Calculated properties

Task: estimate the DFT-r2SCAN result for Co3Si7 [Im-3m].
Answer: net moment 0.00 μB/atom